Simulation summary

r2SCAN meta-GGA gives a nearest-neighbor Cu_{i}–Y_{Hf} pair in monoclinic HfO2 (charge state -2) a Hf Bader charge (one atom, 2.7 Å from the defect center) of 2.47 e, a Hf Bader charge (one atom, 2.8 Å from the defect center) of 2.56 e, an O Bader charge (one atom, 3.1 Å from the defect center) of -1.30 e, an O Bader charge (mean of 2 atoms, 3.3 Å from defect centre) of -1.36 e, an O Bader charge (one atom, 3.5 Å from the defect center) of -1.36 e and an O Bader charge (one atom, 3.6 Å from the defect center) of -1.37 e.